[DFT (PBEsol)] Y2NiRh (space group Fm-3m), (331) surface, no spin: E_surf = 1.4 J/m^2
[DFT (r2SCAN)] rutile-type cobalt(IV) oxide, (3 1 0)-oriented surface: E_surf = 1.6 J/m^2
[r2SCAN+rVV10] trigonal tin(II) oxide (SnO) (space group P31c, No. 159), (101̄2)-oriented surface: E_surf = 0.5 J/m^2
[r2SCAN+rVV10] HgIn2Te2 (space group P21/m), (013) surface (remark: perhaps lowered by a distortion): E_surf = 0.4 J/m^2
[DFT (r2SCAN)] monoclinic Sc₃Cu₂AgSe₆ (space group C2/m, No. 12), (3 0 1)-oriented surface: E_surf = 0.4 J/m^2
[DFT (r2SCAN)] trigonal AlLuTeO₆ (space group P312, No. 149), (101̄1)-oriented surface (remark: may be polar): E_surf = 1.6 J/m^2
[r2SCAN+rVV10] orthorhombic Bi₄O₄I₃Cl (space group Amm2, No. 38), (0 1 0)-oriented surface: E_surf = 0.6 J/m^2
[DFT (r2SCAN)] triclinic VHgO₃ (space group P1̄, No. 2), (0 1 1)-oriented surface: E_surf = 0.2 J/m^2
[r2SCAN+rVV10] BeSiN2 (space group Pca21), (010) surface: E_surf = 2.8 J/m^2
[r2SCAN+rVV10] wurtzite zinc monoselenide (space group P6₃mc, No. 186), (213̄0)-oriented surface: E_surf = 0.5 J/m^2 [experiment: ZnSe (F-43m): surface energy 0.6 J/m² ((110) face, fracture energy, fracture experiments)]
[DFT (r2SCAN)] orthorhombic W₂Ta₂B (space group Cmcm, No. 63), (1 0 1)-oriented surface: E_surf = 3.3 J/m^2
[r2SCAN+rVV10] cubic Al₂ScLi (space group Fm3̄m, No. 225), (2 1 0)-oriented surface (remark: perhaps lowered by a distortion): E_surf = 1.3 J/m^2
[r2SCAN+rVV10] triclinic (C₂H₆)(CH₄)(HCl)₂(PBrF₂) (space group P1, No. 1), (1 2 0)-oriented surface (remark: perhaps lowered by a distortion): E_surf = 0.1 J/m^2
[DFT (PBEsol)] orthorhombic Al₂Fe₂SiB₆ (space group Cmmm, No. 65), (1 3 1)-oriented surface: E_surf = 1.6 J/m^2
[DFT (r2SCAN)] In7B6Se6 (space group R-3), (11-20) surface: E_surf = 0.1 J/m^2
[DFT (r2SCAN)] Be7SiN6 (space group C222), (011) surface: E_surf = 1.9 J/m^2